crystal & space group & system & functional & remark & energy of formation [eV/atom] & measured \\
\hline
Mg6RuO8 & Fm-3m & - & r2SCAN meta-GGA & - & -2.6 & - \\
(Ni$_{x}$Co$_{1-x}$)$_{2}$GeO$_{4}$ (x = 0.25) & #227 & randomly mixed alloy & r2SCAN+U & - & -1.6 & - \\
velikite (Cu$_{2}$HgSnS$_{4}$) & - & - & r2SCAN meta-GGA & - & -0.4 & - \\
YTi2O5 & Pmmn & - & r2SCAN meta-GGA & - & -3.4 & - \\
HgS$_{1-x}$Te$_{x}$ (x = 0.262) & #154 & randomly mixed alloy & r2SCAN+rVV10 & - & -0.2 & - \\
Ba$_{2}$ScO$_{4}$ & #139 & - & r2SCAN meta-GGA & - & -3.0 & - \\
Ba$_{5}$Cr$_{5}$O$_{14}$ & #164 & - & r2SCAN meta-GGA & - & -2.7 & - \\
Ba$_{5}$Mg$_{2}$ & #72 & - & r2SCAN meta-GGA & - & 0.0 & - \\
orthorhombic Gd$_{2}$Si$_{2}$O$_{7}$ & #62 & - & r2SCAN meta-GGA & - & -3.4 & - \\
Y0.208Lu1.792O3 & Ia-3 & random alloy & r2SCAN meta-GGA & - & -3.9 & - \\
Ti$_{5}$O$_{2}$ & #15 & - & r2SCAN meta-GGA & - & -1.7 & - \\
rutile TiO$_{2}$ & - & - & r2SCAN meta-GGA & - & -3.3 & formation enthalpy = -944.75 kJ/mol, or -3.2639 eV/atom (rutile, 298.15 K, oxygen combustion calorimetry) \\
Ca$_{4}$O$_{3}$(OH)$_{2}$ & #164 & - & r2SCAN+rVV10 & - & -2.7 & - \\
W0.875Cr0.125Te2 & P63/mmc & random alloy & r2SCAN+rVV10 & - & -0.1 & - \\
Y$_{2}$AlSi$_{2}$ & #71 & - & r2SCAN meta-GGA & - & -0.8 & - \\
Nb$_{2}$Pt$_{3}$ & #71 & - & r2SCAN meta-GGA & - & -0.7 & - \\
Sm$_{2}$ErYP$_{4}$ & #10 & - & r2SCAN meta-GGA & - & -1.8 & - \\
NiTi$_{2}$O$_{5}$ & #63 & - & r2SCAN+U & - & -2.8 & - \\
Ge$_{x}$Hf$_{1-x}$O$_{2}$ (x = 0.929) & #136 & randomly mixed alloy & r2SCAN meta-GGA & - & -1.9 & - \\
Sc$_{x}$Mg$_{1-x}$Ni$_{2}$Sn (x = 0.75) & #225 & randomly mixed alloy & r2SCAN meta-GGA & - & -0.5 & - \\
CuBS$_{0.219}$Se$_{1.781}$ & I$\bar{4}$2d & random solid solution & r2SCAN meta-GGA & - & -0.2 & - \\
Ga$_{x}$Fe$_{1-x}$As (x = 0.75) & #216 & randomly mixed alloy & r2SCAN meta-GGA & - & -0.3 & - \\
MgZnO2 & R-3m & - & r2SCAN meta-GGA & - & -2.3 & - \\
Mo5As4 & I4/m & - & r2SCAN meta-GGA & - & -0.3 & - \\
clinopyroxene MgGeO$_{3}$ & - & - & r2SCAN meta-GGA & - & -2.4 & MgGeO3 (phase not stated): formation enthalpy = -1208.3 kJ/mol (298 K) \\
Ga0.75Mo0.25N & P63mc & random alloy & r2SCAN meta-GGA & - & -0.4 & - \\
Mn$_{3}$VTe$_{8}$ & #166 & - & r2SCAN+rVV10 & - & -0.4 & - \\
SrHf$_{x}$Zr$_{1-x}$O$_{3}$ (x = 0.75) & #140 & randomly mixed alloy & r2SCAN meta-GGA & The cell didn't keep the structure that is given, since the atoms of one kind of site moved 0.34 Å together, so its values are those of a distorted form & -3.6 & - \\
ordered Hf$_{0.75}$Zr$_{0.25}$Se$_{2}$ & #166 & - & r2SCAN+rVV10 & - & -1.5 & - \\
Ag$_{2}$GaBS$_{4}$ & #82 & - & r2SCAN meta-GGA & - & -0.5 & - \\
(In$_{x}$Ga$_{1-x}$)$_{2}$O$_{3}$ (x = 0.75) & #167 & randomly mixed alloy & r2SCAN meta-GGA & - & -1.9 & - \\
MgCo$_{6}$P$_{4}$ & #187 & - & r2SCAN meta-GGA & - & -0.5 & - \\